PtCu2Se4 [Imma, no. 74]; DFT-r2SCAN; nearest neighbours (Cu–Se): 2.37 Å; nearest neighbours (Pt–Se): 2.51 Å
NiPd12In3 [P4/mmm]; DFT-r2SCAN; nearest neighbours (Ni–Pd): 2.69 Å; nearest neighbours (Pd–Pd): 2.69 Å; nearest neighbours (Pd–In): 2.81 Å
CaSr3Sb2S [Immm, no. 71]; r2SCAN+rVV10; nearest neighbours (Ca–S): 2.60 Å; nearest neighbours (Sr–S): 2.70 Å; nearest neighbours (Sr–Sb): 3.29 Å
CrYF5 [P21/c, no. 14]; r2SCAN+U; nearest neighbours (Cr–F): 1.95 Å; nearest neighbours (Y–F): 2.15 Å
Ga4Mg4Sr3 [Immm, no. 71]; DFT-r2SCAN; nearest neighbours (Ga–Ga): 2.61 Å; nearest neighbours (Mg–Ga): 2.74 Å; nearest neighbours (Sr–Ga): 3.40 Å
Al6MgSc5 [Immm, no. 71]; DFT-r2SCAN; nearest neighbours (Sc–Al): 2.87 Å; nearest neighbours (Mg–Al): 2.93 Å
La2VN2 [C2/m]; DFT-r2SCAN; nearest neighbours (V–N): 1.87 Å; nearest neighbours (La–N): 2.51 Å
Ba4AuS3 [Pmmm]; r2SCAN+rVV10; nearest neighbours (Ba–S): 3.15 Å; nearest neighbours (Ba–Au): 3.21 Å
ThCaK2Te4 [P2/m, no. 10]; r2SCAN+rVV10; nearest neighbours (Th–Te): 3.11 Å; nearest neighbours (Ca–Te): 3.19 Å; nearest neighbours (K–Te): 3.46 Å
C6H7BrN2O3Pb [P21/c, no. 14]; r2SCAN+rVV10; nearest neighbours (O–H): 0.97 Å; nearest neighbours (C–H): 1.09 Å; nearest neighbours (C–O): 1.24 Å; nearest neighbours (C–N): 1.33 Å; nearest neighbours (H–Br): 2.35 Å; nearest neighbours (Pb–O): 2.47 Å
Mo4Sm4O11 [Pbam, no. 55]; r2SCAN+U; nearest neighbours (Mo–O): 2.05 Å; nearest neighbours (Sm–O): 2.29 Å
Ba3Au2Zn [Pnma]; DFT-r2SCAN; nearest neighbours (Au–Zn): 2.65 Å; nearest neighbours (Ba–Au): 3.31 Å; nearest neighbours (Ba–Zn): 3.35 Å
Pt2Co3V3 [Pmmm, no. 47]; DFT-r2SCAN; nearest neighbours (V–Co): 2.58 Å; nearest neighbours (Co–Pt): 2.59 Å
Ni9ZrCa2 [R-3m, no. 166]; DFT-r2SCAN; nearest neighbours (Ni–Ni): 2.38 Å; nearest neighbours (Zr–Ni): 2.79 Å; nearest neighbours (Ca–Ni): 2.84 Å
Sr6Ga2N [P21/c]; DFT-r2SCAN; nearest neighbours (Sr–N): 2.57 Å; nearest neighbours (Sr–Ga): 3.25 Å
CuCaBaS3 [C2/m, no. 12]; DFT-r2SCAN; nearest neighbours (Cu–S): 2.28 Å; nearest neighbours (Ca–S): 2.76 Å; nearest neighbours (Ba–S): 3.18 Å
SnAu11La [C2/m, no. 12]; DFT-r2SCAN; nearest neighbours (Au–Au): 2.74 Å; nearest neighbours (Au–Sn): 2.78 Å; nearest neighbours (La–Au): 3.34 Å
Y8GeSi3Te4 [R-3m, no. 166]; r2SCAN+rVV10; nearest neighbours (Y–Ge): 2.89 Å; nearest neighbours (Y–Si): 2.89 Å; nearest neighbours (Y–Te): 3.14 Å
As3Cl11 [Cm, no. 8]; r2SCAN+rVV10; nearest neighbours (Cl–Cl): 2.00 Å; nearest neighbours (As–Cl): 2.17 Å
C20H12Ag2O4 [C2/c, no. 15]; r2SCAN+rVV10; nearest neighbours (H–C): 1.08 Å; nearest neighbours (C–O): 1.26 Å; nearest neighbours (C–C): 1.39 Å; nearest neighbours (Ag–O): 2.18 Å
ScZr2Bi [Cmcm]; DFT-r2SCAN; nearest neighbours (Sc–Bi): 2.98 Å; nearest neighbours (Zr–Zr): 3.05 Å
AuMnTi2 [P4/mmm, no. 123]; DFT-r2SCAN; nearest neighbours (Ti–Mn): 2.73 Å; nearest neighbours (Ti–Au): 2.85 Å
Rb2Sc4O7 [P-31m]; DFT-r2SCAN; nearest neighbours (Sc–O): 1.96 Å; nearest neighbours (Rb–O): 3.03 Å
AlZnON [Pca21, no. 29]; DFT-r2SCAN; nearest neighbours (Al–N): 1.79 Å; nearest neighbours (Al–O): 1.82 Å; nearest neighbours (Zn–N): 1.94 Å